| compound | space group | system | functional | remark | result |
|---|---|---|---|---|---|
| ZnBe$_3$Se$_4$ | No. 5 | - | r2SCAN+rVV10 | - | ΔE$_f$ -0.90 eV/atom |
| CaCoO2 | R-3m | - | r2SCAN meta-GGA | - | ΔE$_f$ -2.09 eV/atom |
| NaSnP (0001) surface | No. 160 | - | r2SCAN+rVV10 | may be polar | γ$_{surf}$ 0.52 J/m² |
| NaLiZnB$_2$O$_5$ | No. 2 | - | r2SCAN meta-GGA | - | ΔE$_f$ -2.29 eV/atom |
| Ta$_{10}$PdAu$_9$N$_8$ | No. 25 | - | r2SCAN meta-GGA | - | calculated band-gap energy 0.00 eV |
| P$_{28}$S$_5$ | No. 7 | - | r2SCAN+rVV10 | - | crystal density 2.39 g/cm³; energy relative to competing phases 41 meV/atom; cohesive energy (E$_{coh}$) 3.49 eV/atom |
| Pd$_4$Pb (110) surface | No. 87 | - | r2SCAN meta-GGA | - | γ$_{surf}$ 1.30 J/m² |
| Na$_{26}$GaNb$_7$O$_{32}$ | No. 1 | element: Na | r2SCAN meta-GGA | - | sodium binding energy (weakest-bound atom) 1.32 eV; extraction voltage of the most weakly bound Na atom 1.32 V; decrease in cell volume on removing the least strongly bound Na atom 13.4 Å3; M$_{tot}$(cell with one Na atom removed) − M$_{tot}$(pristine cell) 1 μB |
| Ta4PtZn2 | P6222 | (11-26) surface | r2SCAN meta-GGA | - | γ$_{surf}$ 2.54 J/m² |
| Nb$_5$Tl$_2$Te$_2$ (001) surface | No. 123 | another cut | r2SCAN+rVV10 | - | γ$_{surf}$ 0.38 J/m² |
| Sc18Co8Ga4GeSi | P4/mmm | - | r2SCAN meta-GGA | - | ΔE$_f$ -0.43 eV/atom |
| Ag5Nb4O12 | C2/m | - | r2SCAN meta-GGA | - | crystal density 5.90 g/cm³; energy relative to competing phases 77 meV/atom; cohesive energy (E$_{coh}$) 5.45 eV/atom; Fermi-level density of states 0.12 per eV per atom |